Calculated properties

D0c Pt3Al, r2SCAN lattice parameters and atomic positions
functional: DFT (PBEsol)
remark: the lattice has imaginary phonons at 295 K in one or more functionals
Sharvin conductance per unit area through the (001) plane: 0.504 ×10¹⁵ S/m²
Sharvin conductance per unit area through the (100) plane: 0.586 ×10¹⁵ S/m²
Sharvin conductance per unit area through the (110) plane: 0.612 ×10¹⁵ S/m²
Sharvin conductance per unit area through the (101) plane: 0.582 ×10¹⁵ S/m²
Sharvin conductance per unit area through the (111) plane: 0.597 ×10¹⁵ S/m²

LaZnSn intermetallic (P63/mmc, No. 194), r2SCAN lattice parameters and atomic positions
functional: HSE06 hybrid DFT
Sharvin conductance per unit area through the (0001) plane: 0.0706 ×10¹⁵ S/m²
Sharvin conductance per unit area through the (10-10) plane: 0.105 ×10¹⁵ S/m²
Sharvin conductance per unit area through the (11-20) plane: 0.106 ×10¹⁵ S/m²
Sharvin conductance per unit area through the (10-11) plane: 0.106 ×10¹⁵ S/m²